First-principles data

At the r2SCAN+U level, FeO4Se [Pnma] shows a mean combined spin moment of each Fe atom and the polarization it induces of 4 μ_B.
According to r2SCAN+rVV10, Ba2GdAlTe5 [P-1] has a mean combined spin moment of each Gd atom and the polarization it induces of 7 μ_B.
At the DFT (r2SCAN) level, Cl7CrIn4 [C2/m] shows a mean combined spin moment of each Cr atom and the polarization it induces of 3.19 μ_B.
According to DFT (r2SCAN), Ba3Ir2NaO9 [P6_3/mmc] has a mean combined spin moment of each Ir atom and the polarization it induces of 2.4 μ_B.